DFT results

Formula	Space group	Functional	N(E) within ~0.2 eV of EF [states/eV per atom]
In₂Ag₃Cu	P2/m	DFT-HSE06	0.257